| Formula | Symmetry | Case | Theory | Small-strain shear modulus [GPa] |
|---|---|---|---|---|
| cadmium(II) sulfide | P6<sub>3</sub>mc | wurtzite phase, under pure shear stress on the (10-10) plane in the [-12-10] direction | r2SCAN meta-GGA | 16.4 |
| aluminium arsenide | F-43m | under (111)[-1-12] shear, all other stress components relaxed | r2SCAN meta-GGA | 36 |
| NbAl3 | I4/mmm | D022 structure, in shear on (110) along [1-11], other stresses relaxed | r2SCAN meta-GGA | 104 |
| HfO2 | Pca21 | polar orthorhombic structure, axes b < c < a, in shear on (001) along [010], other stresses relaxed | r2SCAN meta-GGA | 100 |